First-principles data

W at the coincidence interface of Ir(111) with bcc Ta(110) (one solute atom per 0.77 nm², matched at 6:5 surface cells, rotated by 19.5°, Ta strained by 0.8% and -1.3%) was studied in r2SCAN meta-GGA (remark: this method missed its lab check; an idealized interface, with no sites tried inside the Ta; the conductor would break within itself first), where its Rice-Wang change in the work of separation per solute atom (negative if embrittling) (solute on the Ta fracture surface) equals 2.98 eV and its change in the work of separation per area (solute on the Ta fracture surface) equals 0.62 J/m².
Within DFT (PBEsol), B at the Σ11 (113)[1-10] symmetric tilt grain boundary in bcc W (one solute atom per 1.00 nm²) (remark: only its sign in r2SCAN was checked against measurements) is found to have a Rice-Wang change in the work of separation per solute atom (negative if embrittling) (solute at its most stable site on either fracture surface) of 0.75 eV.
Within r2SCAN meta-GGA, In occupying Al sites at the (211) twin boundary of θ-CuAl2 (solute coverage of one atom per 0.74 nm²) (remark: not checked against measurements) is found to have a Rice-Wang change in the work of separation per solute atom (negative if embrittling) (solute at its most stable site on either fracture surface) of -0.63 eV, a change in the work of separation per area (solute at its most stable site on either fracture surface) of -0.14 J/m² and a free-surface segregation energy from a substitutional site in bulk CuAl2 (negative if bound) (solute at its most stable site on either fracture surface) of -0.84 eV.
Within DFT (PBEsol), sigma-9 (114)[1-10] symmetric tilt grain boundary in bcc Mo containing Y (solute coverage of one atom per 0.84 nm²) (remark: only its sign in r2SCAN was checked against measurements) is found to have a Rice-Wang change in the work of separation per solute atom (negative if embrittling) (solute left where the cleavage finds it) of -0.76 eV.
Within RPBE, interstitial F at the coincidence interface of B20 CoSi(001) with TiN(001) (areal solute density 1/0.77 nm⁻², commensurate 4:9 surface cells, θ = 0°, ε(TiN) = -2.4%, -2.4%) (remark: the same calculation in r2SCAN missed its lab check; an idealized interface, with no sites tried inside the TiN; the interface was relaxed in a higher electronic state; the host has moments that may be an artifact) is found to have a Rice-Wang change in the work of separation per solute atom (negative if embrittling) (solute on the TiN fracture surface) of -2.56 eV.
Within DFT (PBEsol), C substituting for Si at the coincidence interface of tetragonal WSi2(110) with Ta-terminated WC-type TaN(0001) (one solute atom per 0.71 nm², matched at 4:9 surface cells, rotated by 0.2°, TaN strained by 3.1% and 2.3%) (remark: the same calculation in r2SCAN missed its lab check; an idealized interface, with no sites tried inside the TaN; the conductor would break within itself first) is found to have a Rice-Wang change in the work of separation per solute atom (negative if embrittling) (solute on the TaN fracture surface) of -0.27 eV.
NiAl(110)/α-quartz SiO2(0001) CSL heterointerface (O-terminated SiO2) with interstitial B (areal solute density 1/1.74 nm⁻², commensurate 15:8 surface cells, θ = 30°, ε(SiO2) = 2.9%, 0.8%) was studied in DFT (PBEsol) (remark: the same calculation in r2SCAN missed its lab check; an idealized interface, with no sites tried inside the SiO2; the partner has distorted; may depend strongly on the coverage; on the faces it's nearly two separate defects; the fracture surfaces are metastable; the conductor would break within itself first; the bare oxygen-rich face may have a lower form), where its Rice-Wang change in the work of separation per solute atom (negative if embrittling) (solute on the NiAl fracture surface) equals 0.17 eV.
Within RPBE+D4, Sb substituting for Si at the coincidence interface of C54 TiSi2(001) with two sheets of graphene (solute density 1 per 0.59 nm², commensurate at 1:4 surface cells, rotated through 0.1°, graphene lattice strained by -2.8% and -3.4%, axes labelled so a < b < c) (remark: the same calculation in r2SCAN missed its lab check; an idealized interface, with no sites tried inside the graphene; the fracture surfaces are metastable) is found to have a Rice-Wang change in the work of separation per solute atom (negative if embrittling) (solute on the TiSi2 fracture surface) of 0.12 eV.
Within r2SCAN meta-GGA, Nb at the coincidence interface of Cu(111) with N-terminated TiN(111) (one solute atom per 0.66 nm², matched at 4:3 surface cells, rotated by 30°, TiN strained by -2.4% and -2.4%) (remark: this method missed its lab check; an idealized interface, with no sites tried inside the TiN; may depend strongly on the coverage; the two sides sheared, so it depends on the coverage) is found to have a Rice-Wang change in the work of separation per solute atom (negative if embrittling) (solute on the Cu fracture surface) of 2.32 eV and a change in the work of separation per area (solute on the Cu fracture surface) of 0.56 J/m².
Within RPBE, interstitial N at the coincidence interface of Al3Sc(111) with N-terminated wurtzite AlN(000-1) (one solute atom per 1.16 nm², matched at 4:13 surface cells, rotated by 13.9°, AlN strained by 3.2% and 3.2%) (remark: the same calculation in r2SCAN missed its lab check; an idealized interface, with no sites tried inside the AlN; the fracture surfaces are metastable; the conductor would break within itself first; includes a transfer of charge that parted faces wouldn't have) is found to have a Rice-Wang change in the work of separation per solute atom (negative if embrittling) (solute on the AlN fracture surface) of 0.74 eV.
Cu substituting for Ni at the coincidence interface of NiAl(110) with Ru(0001) (one solute atom per 0.93 nm², matched at 8:15 surface cells, rotated by 30°, Ru strained by -0.2% and -2.2%) was studied in r2SCAN meta-GGA (remark: this method missed its lab check; an idealized interface, with no sites tried inside the Ru; the conductor would break within itself first), where its Rice-Wang change in the work of separation per solute atom (negative if embrittling) (solute on the Ru fracture surface) equals 1.28 eV and its change in the work of separation per area (solute on the Ru fracture surface) equals 0.22 J/m².
Cl on the Mo site at the coincidence interface between the (110) face of tetragonal MoSi2 and two graphene layers (a single solute atom per 0.71 nm², 4:13 in-plane cell ratio, misoriented by 13.9°, graphene strained 2.1%/1.8%) was studied in r²SCAN+rVV10 (remark: the same calculation in r2SCAN missed its lab check; an idealized interface, with no sites tried inside the graphene), where its Rice-Wang change in the work of separation per solute atom (negative if embrittling) (solute on the MoSi2 fracture surface) equals -1.39 eV and its change in the work of separation per area (solute on the MoSi2 fracture surface) equals -0.32 J/m².